Simulation summary

We ran r²SCAN+rVV10 on amorphous Si22.7B9.2La3.5O64.5 (remark: a learned potential made the glass) and found that its electronic dielectric constant is 2.34 and its static dielectric constant is 5.22.
When amorphous IGTO (Sn:In:Ga = 71:20:9) is calculated with r²SCAN+rVV10 (remark: a learned potential made the glass), the electronic dielectric constant is 4.34 and the static dielectric constant is 15.0.
When amorphous Hf68Si21La11 oxide is calculated with r²SCAN+rVV10 (remark: a learned potential made the glass), the electronic dielectric constant is 3.84 and the static dielectric constant is 17.8.
When amorphous Al13.3Mg12.4Si12Zr6.6O27.8N27.8 is calculated with r²SCAN+rVV10 (remark: a learned potential made the glass), the electronic dielectric constant is 3.81 and the static dielectric constant is 11.8.
When amorphous Ti20.7W7.4Si2.8O69.1 is calculated with r²SCAN+rVV10 (remark: a learned potential made the glass), the electronic dielectric constant is 4.47 and the static dielectric constant is 19.3.
When amorphous Al77Ti14Hf9 oxide is calculated with r²SCAN+rVV10 (remark: a learned potential made the glass), the electronic dielectric constant is 3.41 and the static dielectric constant is 12.5.
When amorphous Hf57Ti23La20 oxide is calculated with r²SCAN+rVV10 (remark: a learned potential made the glass), the electronic dielectric constant is 4.53 and the static dielectric constant is 22.5.
We ran r²SCAN+rVV10 on amorphous Si39.3O24.9N35.8 (remark: a learned potential made the glass) and found that its electronic dielectric constant is 3.33 and its static dielectric constant is 6.80.